Computed values

compound  space group  method  volume [Å³ per atom]
ScTiN  #62  r²SCAN  14